monoclinic Ni6Ru2Si3Ge in Pm; PBEsol; volume per atom 12 Å3/atom
tetragonal SnRuLa in P4/nmm; PET-MAD-S 1.6 (machine-learned potential); volume per atom 25 Å3/atom